## Zr3SSeTe4 (P3m1), +2% biaxial strain in the (0001) plane
r²SCAN+rVV10 results
remark: without LO-TO splitting
highest Γ-point phonon frequency: 271 1/cm

## Cs2RhClBr5 (I4mm)
DFT (PBEsol) results
second-order elastic constant C13: 10.33 GPa
second-order elastic constant C33: 16.18 GPa
second-order elastic constant C44: 7.44 GPa
max. atomic spin moment ms: 0.487 μ_B
VRH Poisson's ratio: 0.308
longitudinal acoustic velocity (polycrystalline average): 2.024 km/s